Computed values

Crystal & Space group & Theory & Result \\
\hline
orthorhombic La2Zn2Si3 & #63 & DFT (r2SCAN) & bulk resistivity times mean free path along the axis where the product is largest 40.2 ×10⁻¹⁶ Ω m² \\
Fe5GaGe2 & I4/mmm & DFT (r2SCAN) & bulk elastic modulus 134 GPa \\
Zr3Ru3Ge2B & P-62m & DFT (r2SCAN) & average interband ε₂ between 800 and 2500 nm 23 \\
orthorhombic YPt3O6 & #65 & hybrid DFT (HSE06) & maximum absolute site-projected moment within Pt spheres 0.28 μB \\
hexagonal Mn4OF6 & #186 & r2SCAN+U shifted to the HSE06 gap & index of refraction at 589 nm for light polarized perpendicular to the c-axis 1.65; nc(589 nm) 1.67 \\
orthorhombic TlSr2Cu2AmO7 & #25 & r2SCAN+U & volume 13.7 Å^3/atom \\
tetragonal Ca2NiO4 & #139 & hybrid DFT (HSE06) & theoretical band gap 0.00 eV \\
orthorhombic LiLa2Ge4Si2 & #65 & DFT (r2SCAN) & colour parameter L* 81; CIE a* 1; CIELAB yellow-blue coordinate b* 6; chroma (C*ab) 6 \\
monoclinic Pb2Mo(PO4)(P2O7) & #14 & r2SCAN+U & formation energy per atom -2.29 eV/atom \\
CsEuBr3 & Pnma & r2SCAN+rVV10 & conduction-band density-of-states effective mass 0.23 m0; NC (300 K) 2.7e+18 cm⁻³; energy separation to the next conduction band of the same spin 0.06 eV; spin splitting between the conduction band edges 0.17 eV; hole effective mass 25 m0; effective hole mass for density of states calculations 17 m0 \\
Mg2SnS4 & P4122 & DFT (r2SCAN) & electron mass m* in the basal (ab) plane 0.60 m0; me*[001] 0.90 m0 \\
Ba2OTe & P4/nmm & r2SCAN+rVV10 & average partial charge on barium by Bader partitioning 1.44 e; average partial charge on oxygen by Bader partitioning -1.46 e; average partial charge on tellurium by Bader partitioning -1.42 e \\
orthorhombic K2InSn2Cl7 & #44 & r2SCAN + spin-orbit coupling & r²SCAN bandgap including SOC 2.34 eV \\
cubic NaRa2AmO6 & #225 & hybrid DFT (HSE06) & theoretical band gap 3.71 eV \\
tetragonal Ca2IrPd3Ge4 & #115 & DFT (r2SCAN) & DOS at the Fermi level 0.38 per eV per atom \\
tetragonal Sc2ZrSnC & #123 & DFT (r2SCAN) & wavelength of the reflectance dip 560 nm; reflectivity at the bottom of the spectral dip 42 % \\
tetragonal Pd5GaAs & #123 & DFT (r2SCAN) & Pd–As nearest-neighbor distance 2.50 Å; Pd–Ga nearest-neighbor distance 2.76 Å; NN Pd–Pd separation 2.76 Å \\
rhombohedral BiIn2CrO6 & #146 & r2SCAN+U & convex hull distance ΔE_hull 98 meV/atom; theoretical density 7.59 g/cc; formation energy E_f calculated with spin–orbit coupling (SOC) -1.758 eV/atom \\
triclinic CaCrP2O7 & #2 & r2SCAN+U & average atomic basin volume of calcium from Bader analysis 12.1 Å3; average atomic basin volume of chromium from Bader analysis 12.5 Å3; average atomic basin volume of phosphorus from Bader analysis 2.8 Å3; average atomic basin volume of oxygen from Bader analysis 14.9 Å3 \\
cubic Li3Ni4Ge4 & #217 & DFT (r2SCAN) & Ni–Ge nearest-neighbor distance 2.20 Å; Li–Ge nearest-neighbor distance 2.89 Å \\
triclinic Ba2PbAmO6 & #2 & r2SCAN shifted to the HSE06 gap & theoretical offset of the absorption onset above the band gap 0.27 eV; lowest photon energy with direct absorption coefficient α_dir ≥ 10 μm⁻¹ 2.24 eV; direct-transition absorption coefficient α(589 nm) 0.00 per μm; ideal solar cell efficiency η (thickness L = 0.5 μm, direct absorption) 15.3 % \\
TaRuSi & Pnma & DFT (r2SCAN) & imaginary part of the dielectric constant due to interband transitions at 3 eV 16; imaginary part of the dielectric constant due to interband transitions at 5 eV 9.8 \\
rhombohedral Na7PaS6 & #146 & DFT (r2SCAN) & volume 24.2 Å^3/atom \\
ZrNb3Co8 & P3m1 & DFT (r2SCAN) & volume 13.2 Å^3/atom \\